DFT results

Compound; Symmetry; Case; Theory; Remark; Result
In2P2S2Te5Se; P1; +0.5% uniaxial deformation along [010]; r2SCAN; doubtful; "average ε∞ 8.150; mean long-wavelength refractive index 2.855"
InP; -; [001]–[110] shear strain: +1.8%; HSE06; -; lowest zone-center optical phonon frequency (negative if imaginary) 298.4 cm-1
MgO; -; under uniaxial strain of +2% in the [001] direction, other dimensions fixed; LDA; -; "ΔE vs. the undeformed cell 3.363 meV atom⁻¹; uniaxial stress (tension positive) 5.753 GPa"
Pb2CaMoO6; C2/m; lattice parameters set to Ba2CaMoO6 values; HSE06; -; "mean distance to the closest neighbouring atom 2.082 Å; Pb-site bond length averaged over the 12 nearest neighbours 2.993 Å"
Ru3CoNi2; Pmmm; -; optPBE-vdW; -; theoretical band-gap energy 0.00 eV
BaMg2Cu2; I4/mmm; +1.5% uniaxial deformation along [001]; PET-OMat-S (machine-learned potential); without LO-TO splitting; highest Γ-point phonon frequency 231 cm-1
9R-BaSiO3; -; (11-20) biaxial strain, ε = -1.2%; PBEsol; -; mean atomic volume 11.5 Å3/atom
TiMnRhGe; F-43m; -; HSE06; -; theoretical band-gap energy 1.03 eV
SrZrCo2; P4/mmm; -; MACE-MPA-0 (machine-learned potential); without LO-TO splitting; highest Γ-point phonon frequency 167 cm-1
Cu2GeS2Te; Imm2; -2% uniaxial strain along [010]; r2SCAN; -; "largest Te–ligand distance in the first coordination shell 2.622 Å; mean ε_trans 0.532 %"
Mg6NPSb2; Fm-3m; -; GAM; -; lowest zone-center optical phonon frequency (negative if imaginary) 67.60 cm-1
Mg3ZnS4; P4/mmm; -; AM05; -; mean atomic volume 17.3 Å3/atom
Sc4HfAg; P4/mmm; -; PET-OMat-S (machine-learned potential); -; "C44 41.35 GPa; Poisson's ratio (Hill) 0.316; polycrystalline longitudinal sound velocity 4.235 km s⁻¹; aggregate shear-wave velocity VS 2.195 km s⁻¹; Debye characteristic temperature from elastic data 257.7 K"
ZnRhF6; R-3; -; PBEsol; without LO-TO splitting; highest Γ-point phonon frequency 598 cm-1
BaMgPd2Zn2; P-3m1; (11-20) biaxial strain, ε = +0.5%; r2SCAN; -; "average DOS within approximately ±0.2 eV of the Fermi level 0.407 states/eV per atom; ΔE vs. the undeformed cell 0.162 meV atom⁻¹; mean in-plane stress σ∥ (positive = tensile) 0.327 GPa"
Ga2B4As3Sb3; P3m1; +2% equibiaxial strain in (0001), other strain components zero; PBEsol; -; "ΔE vs. the undeformed cell 10.36 meV atom⁻¹; mean in-plane stress σ∥ (positive = tensile) 4.243 GPa"